C8H8Ag2N4O5S in P-1
functional: r2SCAN+rVV10
field gradient Vzz (S): -1.27 ×10²¹ V/m²
field gradient's asymmetry (S): 0.29
quadrupole coupling size (S): 2.13 MHz
highest NQR line (S): 1.08 MHz

ZnSc2F8 in C2/m
functional: r2SCAN meta-GGA
field gradient Vzz (Zn): -6.45 ×10²¹ V/m²
field gradient's asymmetry (Zn): 0.76
quadrupole coupling size (Zn): 19.0 MHz
highest NQR line (Zn): 5.24 MHz
field gradient Vzz (Sc): -4.02 ×10²¹ V/m²
field gradient's asymmetry (Sc): 0.47